- orthorhombic Rb2V2HCl5 (space group Amm2, no. 38): r2SCAN+U+rVV10 largest atomic moment 2.42 μB, magnetisation 0.00 T
- trigonal NaCaUCl6 (space group P3, no. 143): r2SCAN+rVV10 largest atomic moment 2.74 μB, magnetisation 0.00 T, lead of parallel spins over the best other order -2.7 meV per magnetic atom
- Ti6O11 (space group C2/m): r2SCAN meta-GGA (remark: the magnetic order is undecided) largest atomic moment 0.32 μB, magnetisation 0.12 T, size of the spin polarisation at Fermi level 99 %, lead of parallel spins over the best other order 3 meV per magnetic atom
- LiMnPd2O4 (space group Cccm): r2SCAN+U largest atomic moment 3.25 μB, magnetisation 0.00 T, lead of parallel spins over the best other order -39 meV per magnetic atom
- trigonal KLa2FeO4 (space group P-3m1, no. 164): r2SCAN+U largest atomic moment 2.73 μB, magnetisation 0.00 T, lead of parallel spins over the best other order -14 meV per magnetic atom
- monoclinic CoFeVO4 (space group Cm, no. 8): r2SCAN meta-GGA (remark: the magnetic order is undecided) largest atomic moment 3.71 μB, magnetisation 0.00 T, lead of parallel spins over the best other order -156 meV per magnetic atom
- MgMnNi2Si2 (space group P21/m): r2SCAN meta-GGA largest atomic moment 3.59 μB, magnetisation 0.00 T, size of the spin polarisation at Fermi level 0.0 %, lead of parallel spins over the best other order -61 meV per magnetic atom
- orthorhombic BaSm2CoO5 (space group Immm, no. 71): r2SCAN+U (remark: 4f moments left out) largest atomic moment 2.46 μB, magnetisation 0.00 T, lead of parallel spins over the best other order -53 meV per magnetic atom